Calculated properties

When an O atom (bonded to 2 In and 2 Zn; 2.85 Å from the defect) at interstitial H (charge +1; as a hydroxyl; nearest metals Zn at 2.3 Å, In at 2.6 Å, Ga at 2.6 Å, Zn at 2.7 Å and In at 3.0 Å) in a-InGaZnO$_4$ obtained at a quenching rate of 270 K ps⁻¹ is calculated with r2SCAN meta-GGA (remark: not checked against measurements; a learned potential made the glass; without the cell's charged background, about 0.2 eV higher per unit of positive charge; with the core hole its sign may differ), the O 1s binding energy shift in the initial-state approximation, relative to the O mean in the pristine film is -0.27 eV and the initial-state O 1s core-level shift (CLS) from the same atom's binding energy in the pristine structure is 0.18 eV.